Computed values

With HSE06 on r2SCAN geometries, we obtain for a Zn atom (bonded to 4 O; 2.83 Å from the defect) at an O vacancy (charge +2; the missing O was bonded to 3 In; nearest metals In at 2.4 Å, In at 2.5 Å, Zn at 2.8 Å, In at 3.2 Å and In at 3.4 Å) in indium zinc oxide (amorphous, 2 In per 1 Zn) (remark: such values missed their lab check; a learned potential made the glass) a ⁶⁷Zn C_Q of -15.6 MHz.

Calculations on K diffusing by the vacancy mechanism in hafnium diboride (space group P6/mmm) (substituting for Hf, as a complex with a vacant Hf site) with PBEsol on r2SCAN geometries (remark: the same calculation in r2SCAN missed its lab check; may not be converged with the cell's size) yield an activation energy of diffusion at a fixed vacancy concentration of 6.00 eV.

With DD-PBE0 on HSE06 geometries, we obtain for the F–Zr complex (F_{O}–Zr_{Si}) in α-quartz silica (space group P3221) (charge 0, spin 1/2, about C1 symmetry, nucleus: Zr with 3 O at 1.92 to 1.95 Å and 1 F at 2.24 Å, part of the defect and with the most spin) (remark: this charge is never the stable one) a spin density integrated over the atom's Voronoi cell of 0.496 electrons.

With HSE06, we obtain for interstitial-type O defect near the boundary of non-crystalline SiO2 on non-crystalline InGaZnO4 (depth of 3.7 Å in amorphous InGaZnO4 from interface 1, 1 O neighbor(s) in charge state +2, 2 Ga and 1 In neighbor(s) in charge state -2) (remark: one site in one model; includes a wider rearrangement of the stack; the defect moves or rebonds away from this site; not converged with the cell's size; its depth differs with its charge; this method missed its lab check) a disproportionation energy U_eff for 2 D^q → D^(q+1) + D^(q−1), q = +1 of -0.93 eV and a disproportionation energy U_eff for 2 D^q → D^(q+1) + D^(q−1), q = -1 of -0.61 eV.

Calculations on the Al–F complex (Al_{Ti}–F_{O}) in rutile titanium dioxide (space group P42/mnm) (q = +1, S = 1/2, approximately C1 symmetry) with HSE06 yield a N↑ − N↓ summed over all Al atoms of -0.01 electrons, a N↑ − N↓ summed over all F atoms of 0.00 electrons, a N↑ − N↓ summed over all O atoms of 1.05 electrons and a N↑ − N↓ summed over all Ti atoms of -0.04 electrons.

With r2SCAN, we obtain for an O atom (bonded to 2 In and 2 Ga at 1.88 to 2.25 Å) in amorphous In-Ga-Zn oxide (In:Ga:Zn = 2:1:2) (defect-free, quenched sample 7) (remark: such values missed their lab check; a learned potential made the glass) a nuclear quadrupole coupling constant C_Q of ¹⁷O of -1.99 MHz and an EFG asymmetry parameter η of 0.62.

Calculations on the reaction GeCl3* + H* → GeCl2* + HCl(g) (elimination from an adsorbed fragment; the group's Cl leaves with the other site's H) at the two atoms of one dimer (Si-GeCl3 and Si-H) on otherwise H-covered Si(001)-2×1 (2.36 nm² cell) with rev-vdW-DF2//r2SCAN+rVV10 (remark: not checked against measurements; the path's product lies well above the lowest) yield an E(separated products) − E(initial state) of 2.75 eV, a reaction energy to the adsorbed products, before desorption of 2.42 eV and a gaseous product desorption energy of 0.32 eV.

Calculations on the Y–N complex (Y_{Al}–N_{i}) in aluminum nitride (charge +1, spin 1, about C1 symmetry, nucleus: N with 4 Al at 1.84 to 1.91 Å, 2.89 Å from the atom with the most spin) with HSE06 yield a local p-channel spin population (PAW-sphere projection) of 0.019 electrons.

With ωB97X-D3(BJ), we obtain for the gas-phase reaction SiH2I2 + CH3SH → SiHI2SCH3 + H2 a length of the first reactant's silicon–hydrogen bond undergoing reaction of 1.48 angstrom, a MBO of the reacting Si–H bond in reactant 1 of 0.94, a Hirshfeld partial charge on the Si atom of the first reactant of 0.24 e, a H–S interatomic distance for the bond undergoing reaction in the second reactant of 1.34 angstrom and a Mayer bond order of the second reactant's reacting hydrogen–sulfur bond of 0.98.

With G0W0@ωB97X-D3(BJ)//ωB97X-D3(BJ), we obtain for gaseous Zr(OMe)4(NHMe2) (name: (dimethylamine)tetramethoxozirconium) (remark: not checked against measurements) an electron binding energy of occupied level 7, numbered downward from the highest with degenerate levels taken together of 14.3 eV, an electron binding energy of occupied level 8, numbered downward from the highest with degenerate levels taken together of 14.7 eV, an electron binding energy of occupied level 9, numbered downward from the highest with degenerate levels taken together of 14.9 eV, an electron binding energy of occupied level 10, numbered downward from the highest with degenerate levels taken together of 14.9 eV, an electron binding energy of occupied level 11, numbered downward from the highest with degenerate levels taken together of 15.2 eV and an electron binding energy of occupied level 12, numbered downward from the highest with degenerate levels taken together of 15.5 eV.

With LC-ωPBE-D3(BJ)/SMD//B3LYP-D4, we obtain for aqueous Si-N bond scission in Si(NHSiH3)F2-NHSiH3 (a cluster representing silicon nitride) by H3PO4 in the presence of H3O⁺ (associative mechanism, not the lowest pathway located, 3 additional explicit waters, preformed etchant complex at 1 mol/L) (remark: this method missed its lab check; ωB97M-V's Si-N barriers are far below those from measured etch rates) a ΔG‡ at 25 °C (maximum rise in G from the reactants or any prior minimum) of 63.2 kJ mol⁻¹.

With r2SCAN on HSE06 geometries, we obtain for the Ga–N complex (Ga_{Hf}–N_{O}) in ordered Hf0.5Zr0.5O2 (space group Pc) (polar orthorhombic phase, Hf and Zr in alternate (001) planes, charge +3, spin 1/2, on the O site with 1 Hf and 2 Zr at a mean 2.11 Å, about C1 symmetry, nucleus: Hf with 7 O at 2.09 to 2.27 Å, 2.98 Å from the atom with the most spin) a spin density integrated over the atom's Voronoi cell of 0.007 electrons.

Calculations on the aqueous-phase complexation reaction Hf(OH)4(H2O)2 + C4H6O5 ⇌ Hf(C4H3O5)(OH)(H2O)3 + 2 H2O (ligand, in any protonation state: L-malate) with LC-ωPBE-D3(BJ)/SMD//B3LYP-D4 with no outer waters (remark: not checked against measurements, and ωB97M-V/SMD's mean absolute error on binding constants is 9.3 log units) yield a log K value for the reaction at 25 °C of 10.0.

With HSE06 on r2SCAN geometries, we obtain for an O atom (bonded to 1 In, 2 Ga and 1 Zn; 3.31 Å from the defect) at an O vacancy (charge +2; the missing O was bonded to 2 In, 1 Ga and 1 Zn; nearest metals Zn at 2.2 Å, In at 2.3 Å, In at 2.3 Å, Ga at 2.9 Å and Ga at 3.2 Å) in a-InGaZnO (In:Ga:Zn = 1:3:2) (remark: such values missed their lab check; a learned potential made the glass) a nuclear quadrupole coupling constant C_Q of ¹⁷O of 2.56 MHz.

With LAK on r2SCAN geometries, we obtain for an O atom (bonded to 2 Ga and 1 Zn; 2.64 Å from the defect) at an O vacancy holding one H (charge +1; as H on metal; the missing O was bonded to 3 Ga; nearest metals Ga at 1.6 Å, Ga at 2.7 Å, Ga at 3.2 Å, Ga at 3.4 Å and Zn at 3.4 Å) in gallium zinc oxide (amorphous, 2 Ga per 1 Zn) (remark: such values missed their lab check; a learned potential made the glass) a nuclear quadrupole coupling constant C_Q of ¹⁷O of 4.19 MHz.

Calculations on a Cu interstitial (Cu_{i}) in BiSbTe3 (space group P2/m) (atomically ordered alloy) with HSE06 (remark: a lower state may be missing; this method missed its lab check) yield a highest stable defect charge state of 1 e and a lowest stable charge state of 0.00 e.

Calculations on He diffusing interstitially in pentatitanium trisilicide (space group P63/mcm) (along the fastest direction [001], He pressure of 1 bar, assuming a dilute solution and no compound formation) with r2SCAN+rVV10 + harmonic transition-state theory on rescaled r2SCAN geometries and vibrations (remark: not checked against measurements) yield a base-10 logarithm of the permeability in atoms per meter per second at 100 °C of -18.7, a base-10 logarithm of the permeability in atoms per meter per second at 400 °C of -2.7 and a base-10 logarithm of the permeability in atoms per meter per second at 800 °C of 4.8.

With PBE0-D4//rev-vdW-DF2, we obtain for solid Nb2Sr(dmae)2(C2H6O)2(OEt)10 (C2H6O has SMILES CCO) (molecular crystal, space group Pbcn, 4 formula units per primitive cell, an ordered model of a disordered crystal) (remark: the same calculation in rev-vdW-DF2 missed its lab check on differences between like compounds) an electronic sublimation energy (no vibrational corrections) of 146.2 kJ mol⁻¹, a molar enthalpy of sublimation at T = 298 K, taken as the electronic sublimation energy minus 2RT of 141.2 kJ mol⁻¹ and a D4 contribution to ΔE_sub (static) of 192.2 kJ mol⁻¹.

Calculations on the reaction Ru(C2H5)Cp(CO)2* → Ru(C2H5)Cp(CO)* + CO* on Ru(10-15) precovered with 8.9 NH per nm² (periodic surface cell of 1.69 square nanometres) with optB88-vdW//rev-vdW-DF2 (remark: the same calculation in rev-vdW-DF2 missed its lab check on clean surfaces' barriers; it binds differently on the clean surface) yield a change in transition-state energy from the clean surface, with both energies relative to the gas of 1.95 eV.

With rev-vdW-DF2, we obtain for an ordered monolayer of the thiol C18H38S (R-SH → RS* + H*, R = octadecyl, H* on a surface anion) on clean α-Al2O3(0001) surface (packing density 3.41 molecules/nm², 2 per supercell) a number of gauche defects in the chains of 0 per cell, an average number of bonds formed with the substrate of 1 per molecule and an average S–Al bond length (molecule–surface) of 2.21 angstrom.

With r2SCAN, we obtain for GaAlAs2 in the P-4m2 structure with 6.25% substitution of Al by Mg (6.8×10²⁰ cm⁻³) (atomically ordered alloy, neutral dopants on a regular lattice, r2SCAN cell of the dopant-free crystal, SOC off) (remark: the same calculation in HSE06 missed its lab check) a Burstein–Moss shift of the undoped host at the same hole concentration in the rigid-band approximation of 0.266 eV, a m_opt (pristine host, rigid-band model, equal hole density) of 0.484 m_e and a ħω_p (unscreened, undoped host in the RBA, equal hole density) of 1.40 eV.

With PBEsol at r2SCAN's lattice, we obtain for the Sn–O complex (Sn_{In}–O_{i}) in c-indium oxide (C1-symmetric defect with net charge +1) an O-O bond distance at the defect site of 1.473 angstrom.

Calculations on the reaction B-O + H2 → B-H + H-O of one molecule with one B-O bond in borosilicate glass with four B to 15 Si (modelled as Si30B8O72) (at one 1.37 Å bond picked for a low transition state, with the attacked B bonded to 3 O, and the leaving O to 1 B and 1 Si at an angle of 125° to the bond) with r2SCAN+rVV10 (remark: barely checked against measurements; the glass is a bond-switching model; probably about 0.2 eV too low, to judge by coupled cluster on molecules; the attacked bond doesn't fully break) yield an energy of the activated complex relative to the free gas and the bare glass of 1.84 eV and an activation energy E_a from the lowest-energy pre-reaction state at the bond of 1.91 eV.

With r2SCAN+rVV10, we obtain for the removal of one surface atom as GaBr(g) on Br-covered GaAs(110) at a coverage of 3.0 Br atoms/nm², starting from the clean surface (in-plane supercell area: 1.35 nm2) (remark: not checked against measurements; a rebuilt layer, which a real surface needn't reach; an upper bound) a removal energy at the easiest site found, with any ligands taken from the surface of 2.92 eV.